1. AgMg₂Sr (space group Cmcm): PET-OMat-S (machine-learned potential) mean atomic volume 27.5 Å3/atom
2. BiSc₅Te₄ (space group Immm): DFT-PBEsol mean atomic volume 24.8 Å3/atom
3. Bi₂SrO₄ (space group C2/m): MACE-MPA-0+D3(BJ) (machine-learned potential) mean atomic volume 18.3 Å3/atom
4. Ga₅FeTa (space group P4/mmm): PET-OMat-S (machine-learned potential) mean atomic volume 15.7 Å3/atom